## CoZn6 (Cmmm)
DFT-r2SCAN results
magnetic moment: 0.00 μB per atom

## ZnCoSc (Imma)
DFT-r2SCAN results
magnetic moment: 0.39 μB per atom

## GaIn₂Ba₅ (Pbam)
DFT-r2SCAN results
magnetic moment: 0.00 μB per atom

## TiCe₆Si₂S₁₄ (P3)
DFT-r2SCAN results
magnetic moment: 0.35 μB per atom

## K2AgMnBr6 (C2/m)
r²SCAN+U+rVV10 results
magnetic moment: 0.40 μB per atom

## Cu2MnAl Heusler alloy (Fm-3m)
DFT-r2SCAN results
magnetic moment: 0.94 μB per atom
experiment: saturation moment per atom = 1.02 μB (0 K)

## VMg₁₄CaO₁₆ (P4/mmm)
r²SCAN+U results
magnetic moment: 0.00 μB per atom

## V₄NbHf (F-43m)
DFT-r2SCAN results
magnetic moment: 0.30 μB per atom

## IrAlCaO₆ (P-31c)
DFT-r2SCAN results
magnetic moment: 0.00 μB per atom

## Zr₂UK₂Te₆ (C2/m)
r²SCAN+rVV10 results
magnetic moment: 0.00 μB per atom

## BiEuBa₂Na₃Sb₂ (Amm2)
r²SCAN+rVV10 results
magnetic moment: 0.78 μB per atom

## GaCoSc₂ (P4/mmm)
DFT-r2SCAN results
magnetic moment: 0.00 μB per atom